Computed values

trigonal BaCaAu2Ga2 (P-3m1) by DFT (r2SCAN) -> ε2 at 3 eV excluding the intraband (Drude) term 4.0, ε2 at 5 eV excluding the intraband (Drude) term 6.0
monoclinic C16H12CdCl2N4O2 (C2/c) by r2SCAN+rVV10 -> number of 4d electrons per cadmium atom in filled states 10, cadmium 4d band centre (filled states only, valence band top at zero) -6.60 eV, number of 2p electrons per carbon atom in filled states 2.7, carbon 2p band centre (filled states only, valence band top at zero) -4.84 eV, number of 2p electrons per oxygen atom in filled states 4.7, oxygen 2p band centre (filled states only, valence band top at zero) -3.21 eV
Tutton salt K2Cu(SO4)2·6H2O by DFT (r2SCAN) -> bulk modulus divided by modulus of rigidity 2.33, speed of sound (longitudinal) 4.33 km/s, shear sound velocity 2.26 km/s, Debye-averaged speed of sound 2.53 km/s, θ_Debye 345 K, minimum lattice thermal conductivity 1.0 W m⁻¹ K⁻¹
monoclinic Zr2Pd2Al (C2/c) by DFT (r2SCAN) -> product of resistivity and electron mean free path along the least favourable axis 26.7 ×10⁻¹⁶ Ω m²